| compound | space group | method | result |
|---|---|---|---|
| Bi2SeS2 | R-3m | r2SCAN+rVV10 | electron mass (in the ab plane) 0.16 m_e; electron mass (along c) 22 m_e |
| K3Gd3P4S16 | C2/c | r2SCAN+rVV10 | electron mass (along [101]) 5.1 m_e; electron mass (at 7° from [10−1]) 42 m_e; electron mass (along b) 50 m_e |
| Ca2SnO4 | Pccn | DFT-r2SCAN | electron mass (along a) 0.38 m_e; electron mass (along b) 0.40 m_e; electron mass (along c) 0.56 m_e |
| BaTe | P6_3/mmc | r2SCAN+rVV10 | electron mass (in the ab plane) 0.65 m_e; electron mass (along c) 0.37 m_e |
| Li4CrAsO6 | C2 | r2SCAN+U | electron mass (at 6° from the normal to the bc plane) 0.88 m_e; electron mass (along b) 1.2 m_e; electron mass (at 6° from c) 2.0 m_e |
| YCuZnP2 | P3m1 | DFT-r2SCAN | electron mass (in the ab plane) 0.40 m_e; electron mass (along c) 0.34 m_e |
| ScVO4 | P2_1/c | DFT-r2SCAN | electron mass (at 2° from c) 0.65 m_e; electron mass (along b) 1.3 m_e; electron mass (at 2° from the normal to the bc plane) 16 m_e |
| NpPuBr5 | P2_1/m | r2SCAN+rVV10 | electron mass (along b) 2.6 m_e; electron mass (at 5° from the normal to the bc plane) 23 m_e; electron mass (at 5° from c) 47 m_e |
| CaLaTi2O6 | P2 | r2SCAN+U | electron mass (at 5° from the normal to the ab plane) 1.0 m_e; electron mass (at 5° from a) 1.6 m_e; electron mass (along b) 1.9 m_e |
| Li2BiSbTe4 | P2/m | r2SCAN+rVV10 | electron mass (along b) 0.17 m_e; electron mass (along c) 0.24 m_e; electron mass (normal to the bc plane) 0.48 m_e |
| K2HgF6 | P-3m1 | DFT-r2SCAN | electron mass (in the ab plane) 2.8 m_e |
| C17H14BrNO4 | P-1 | r2SCAN+rVV10 | electron mass (at 20° from [11−1]) 6.8 m_e; electron mass (at 17° from [111]) 19 m_e; electron mass (at 12° from [1−1−1]) 32 m_e |
| Li3TmBi2Se6 | C2/m | DFT-r2SCAN | electron mass (at 3° from a) 0.30 m_e; electron mass (along b) 0.31 m_e; electron mass (at 3° from the normal to the ab plane) 3.5 m_e |
| Y6ZnSi2S14 | P3 | DFT-r2SCAN | electron mass (in the ab plane) 0.95 m_e; electron mass (along c) 0.73 m_e |
| C17H14NOP | P-1 | r2SCAN+rVV10 | electron mass (at 5° from b) 2.3 m_e; electron mass (at 18° from c) 11 m_e; electron mass (at 11° from the normal to the bc plane) 24 m_e |
| SrBiSe2F | P4/nmm | r2SCAN+rVV10 | electron mass (in the ab plane) 0.12 m_e; electron mass (along c) 14 m_e |
| C13H18O6 | C2 | r2SCAN+rVV10 | electron mass (along c) 4.4 m_e |
| trirutile Bi2MgO6 | - | DFT-r2SCAN | electron mass (in the ab plane) 0.19 m_e; electron mass (along c) 0.19 m_e |
| BaAg2SiTe3Se | Cm | r2SCAN+rVV10 | electron mass (along a) 0.37 m_e; electron mass (along b) 0.42 m_e; electron mass (normal to the ab plane) 0.50 m_e |
| BaAg2Pa2S7 | I4/mmm | r2SCAN+rVV10 | electron mass (in the ab plane) 4.8 m_e; electron mass (along c) 20 m_e |
| Ba2Ni3F10 | C2/m | r2SCAN+U | electron mass (along b) 6.0 m_e; electron mass (at 25° from [101]) 30 m_e; electron mass (at 22° from [10−1]) 47 m_e |
| Dy3CuGeS7 | P6_3 | DFT-r2SCAN | electron mass (in the ab plane) 1.1 m_e; electron mass (along c) 0.48 m_e |
| PdSnF6 | R-3 | DFT-r2SCAN | electron mass (in the ab plane) 7.2 m_e; electron mass (along c) 34 m_e |
| Bi2Po2Se | R-3m | r2SCAN+rVV10 | electron mass (in the ab plane) 0.063 m_e; electron mass (along c) 0.062 m_e |